Calculated properties

AM05 run on kesterite CZSiS in I4̄, constrained to the Cu₂ZnGeS₄ lattice finished: hole conductivity effective mass (directional harmonic mean) = 0.984 m0
G0W0+BSE run on alpha-cristobalite germanium oxide in P4₁2₁2 finished: binding energy of the lowest zero-momentum exciton = 1.109 eV, BSE refractive index at 589 nm = 1.605 [expt.: GeO2 (phase not stated): refractive index = 2.016 (at 589 nm, cation coordination 6, mean if anisotropic)]
MACE-MPA-0 (machine-learned potential) run on AlIn₂YN₄ in I4/mmm finished: average volume per atom = 12 Å3/atom
MS0 run on ZnNi₉Sb₂ in P4/mmm (remark: doubtful) finished: ΔH_f = -0.1 eV per atom
r2SCAN-L run on TiCr₂NiO₆ in R3 finished: magnetic moment per atom = 0.4 μB per atom
GGA-PBEsol run on AgNi₂La₂ in Cmmm finished: lattice parameter a = 3.954 angstrom, b lattice parameter = 13.89 angstrom, c-axis lattice parameter = 3.818 angstrom, mass density = 7.964 g/cm3, mean nearest-neighbour (NN) spacing = 2.687 angstrom
r²SCAN run on PbMgS2 in I-42d finished: calculated E_gap = 1.4 eV
BLYP run on Sn₂Pb₃SSe₄ in R3m finished: calculated E_gap = 0.2 eV